surface reaction CCCCC_ads → CCCC_ads + C_ads at the Al/Ni-terminated (110) surface of NiAl
functional: rev-vdW-DF2
remark: not checked against measurements
reaction energy E_rxn, non-interacting separate adsorbates: 0.47 eV

*TiBr4 + *SiCl3 → *TiBr3 + *SiBrCl3 on Si-terminated C54-type TiSi2(111)
functional: optB88-vdW//rev-vdW-DF2
remark: this method puts whole depositions too far uphill
reaction energy E_rxn, non-interacting separate adsorbates: 0.68 eV

the reaction Ru(dmbd)(CO)* → Ru(dmbd)* + CO* on Ru/Si-terminated CsCl-type RuSi(110), dmbd: 2,3-dimethylbutadiene
functional: r2SCAN+rVV10//rev-vdW-DF2
remark: this method puts whole depositions too far uphill
reaction energy E_rxn, non-interacting separate adsorbates: 0.13 eV

a-SiO2 substrate with 4.1 Si-CH3 sites per square nanometre, reaction Hf(MeCp)2Me(OMe) → Hf(MeCp)2(OMe)* + Me* (opening one of the surface's Si-O bonds; Hf(MeCp)2Me(OMe) = methoxo(methyl)bis(methylcyclopentadienyl)hafnium), slab cell with a surface area of 1.45 nm²
functional: rev-vdW-DF2//r2SCAN+rVV10
remark: not checked against measurements; may include the release of crowding strain; one patch of a glass that a learned potential made; the slab may have a lower form
reaction energy to the adsorbed products relative to the separated reactants (annealed surface): -0.88 eV

H/Si(100)-(2×1) at one H per dimer atom, reaction AsH3 → AsH2* + H* (opening one of the surface's Si-Si bonds), slab cell with a surface area of 1.18 nm²
functional: HSE06-D3(BJ)//r2SCAN+rVV10
remark: not checked against measurements
ΔE, separated reactants → adsorbed products: -0.57 eV

bare Mo(110), reaction [C4H9S]* + Mo(MeCp)(CO)2(NO) → [C4H9S]Mo(MeCp)(CO)(NO)* + CO (Mo(MeCp)(CO)2(NO) = dicarbonyl(methylcyclopentadienyl)(nitrosyl)molybdenum) at a full inhibitor layer of butanethiol (bound by BuSH → C4H9S* + ½ H2; 5.9 per nm²), less one molecule per cell,, 1.54 nm² cell
functional: rev-vdW-DF2//r2SCAN+rVV10
remark: not checked against measurements; other bonds change too
ΔE, separated reactants → adsorbed products: -1.89 eV
ΔE, separated reactants → separated products: 1.00 eV

Si(001)-2×1 with H background coverage around the reaction site and one Ge surface atom at the nearest like site not bonded to that site, reaction Cl* + H* → HCl(g) (recombinative desorption) at neighbouring atoms of two dimers in one row (Si-Cl and Si-H), lateral cell area of 2.36 nm²
functional: HSE06-D3(BJ)//r2SCAN+rVV10 with a CCSD(T) cluster correction
remark: not checked against measurements
ΔE_rxn (adsorbed products, before desorption): 3.19 eV

a-Si3N4 with 4.3 NH2/nm² and 4.3 NH/nm², reaction N-H* + WOCl4 → N-WCl4(OH)*, slab cell with a surface area of 1.16 nm²
functional: ωB97M-V//r2SCAN+rVV10
remark: not checked against measurements; its edge-sharing tetrahedra may be unusually reactive; one patch of a glass that a learned potential made; other bonds change too; the slab has a lower form
reaction energy to the adsorbed products relative to the separated reactants (annealed surface): -1.61 eV

pristine Ru(0001), reaction [C7H5O]* + HfCl4 → Cl* + [C7H5O]HfCl3* at a full inhibitor layer of benzaldehyde (bound by benzaldehyde → C7H5O* + ½ H2; 2.5 per nm²), slab cell with a surface area of 1.57 nm²
functional: r2SCAN+rVV10
remark: not checked against measurements
ΔE, separated reactants → adsorbed products: -1.38 eV

CNC(CH2)NC* → CH2CNC* + CN* on Rh(111)
functional: optB88-vdW//rev-vdW-DF2
remark: not checked against measurements
reaction energy E_rxn, non-interacting separate adsorbates: 0.61 eV

amorphous Si4O5N2, reaction Si-O + HF → Si-F + H-O of one molecule with one Si-O bond, at one 1.64 Å bond picked for a low transition state, with the attacked Si bonded to 3 O and 1 N, and the leaving O to 2 Si at an angle of 125° to the bond
functional: r2SCAN on r2SCAN+rVV10 geometries
remark: the same calculation in r2SCAN+rVV10 missed its lab check on reaction energies; a learned potential made the glass; the attacked bond doesn't fully break
net reaction energy E_rxn (reference: molecule in vacuum and empty glass matrix, negative values favorable): -0.32 eV

decomposition of adsorbed SiI2N(C(CH3)(NCH3))(CH3) to adsorbed N,N'-dimethylacetamidinate and adsorbed SiI2 over Si-terminated CoSi2(111), Me-amd: N,N'-dimethylacetamidinate
functional: RPBE//rev-vdW-DF2
remark: not checked against measurements
reaction energy E_rxn, non-interacting separate adsorbates: -0.08 eV

4H-SiC(0001) with 1 ML of H (one atop each surface Si), reaction Si-H* + SiMe3(NMe2) → Si-NMe2* + SiHMe3 (SiMe3(NMe2) = (dimethylamino)trimethylsilane), slab cell with a surface area of 0.98 nm²
functional: rev-vdW-DF2//r2SCAN+rVV10
remark: not checked against measurements; on the hexagonally stacked one of this polytype's two terraces
ΔE, separated reactants → adsorbed products: 0.05 eV
ΔE, separated reactants → separated products: 0.36 eV
E_des of the gaseous product: 0.31 eV

the reaction Mo(NH)Br3* → Mo(HBr)NBr2* on Mo/N-terminated β-Mo2N(001)
functional: optB88-vdW//rev-vdW-DF2
remark: this method puts whole depositions too far uphill; the program warned about an electronic state; a bond is so stretched that an adsorbate may be little more than its pieces
reaction energy E_rxn, non-interacting separate adsorbates: 2.07 eV

pristine Ge(100) with tilted dimers in a p(2×2) arrangement, reaction Ge2H6 → GeH3* + GeH3*, slab cell with a surface area of 1.28 nm²
functional: optB88-vdW//r2SCAN+rVV10
remark: not checked against measurements; other bonds change too
ΔE, separated reactants → adsorbed products: -0.42 eV

reaction Ir(hfac)(CO)2* → Ir(hfac)(CO)* + CO* on Ir(211), hfac: hexafluoroacetylacetonate
functional: r2SCAN+rVV10//rev-vdW-DF2
remark: this method puts whole depositions too far uphill
reaction energy E_rxn, non-interacting separate adsorbates: -0.87 eV

reaction Al(C2H5)(Cp)* → Al(Cp)* + C2H5* on Al/Co-terminated CoAl(110)
functional: RPBE//rev-vdW-DF2
remark: this method puts whole depositions too far uphill
reaction energy E_rxn, non-interacting separate adsorbates: -0.08 eV

reaction Cu(Cp)* + H* → Cu* + CpH* on Al-terminated θ-CuAl2(001)
functional: RPBE//rev-vdW-DF2
remark: this method puts whole depositions too far uphill; the surface itself rearranges
reaction energy E_rxn, non-interacting separate adsorbates: 0.01 eV

Br loss from SiH2Br* to give SiH2* and Br* on the Si-terminated (210) facet of TiSi (axis convention b < c < a)
functional: optB88-vdW//rev-vdW-DF2
remark: not checked against measurements
reaction energy E_rxn, non-interacting separate adsorbates: -0.14 eV

bare TiN(100) surface, reaction WCl5 → WCl4* + Cl* at a full inhibitor layer of aniline (bound by aniline → C6H6N* + ½ H2; 4.5 per nm²), less one molecule per cell,, slab cell with a surface area of 1.78 nm²
functional: rev-vdW-DF2//r2SCAN+rVV10
remark: not checked against measurements
ΔE, separated reactants → adsorbed products: -3.68 eV

Al(CH3CH(CH2)CH3)3F* → Al(CH3CH(CH2)CH3)2F* + CH3CH(CH2)CH3* on the Al/Ir-terminated IrAl(110) surface
functional: r2SCAN+rVV10//rev-vdW-DF2
remark: this method puts whole depositions too far uphill; a bond is so stretched that an adsorbate may be little more than its pieces
reaction energy E_rxn, non-interacting separate adsorbates: -1.35 eV

the reaction NH2* → NH* + H* on Si-terminated hexagonal MoSi2(10-11)
functional: optB88-vdW//rev-vdW-DF2
remark: not checked against measurements
reaction energy E_rxn, non-interacting separate adsorbates: 0.10 eV

hydroxylated anatase TiO2(001), with 4.7 terminal OH per nm², etch step *Ti + *OH + HF(g) + NH3(g) → *Ti-F + H2O(g) + NH3(g) (HF turning OH into H2O, with NH3 as the proton's relay), 1.28 nm² cell
functional: r2SCAN+rVV10
remark: not checked against measurements; the product is barely a minimum
ΔE from separated reactants to adsorbed products, prior to desorption: -1.71 eV
energy to desorb both gaseous products: 1.32 eV

breakdown of SiH2CH3 already adsorbed on Ni/Si-terminated NiSi(111) into CH3* and SiH2*
functional: RPBE//rev-vdW-DF2
remark: not checked against measurements
reaction energy E_rxn, non-interacting separate adsorbates: -0.38 eV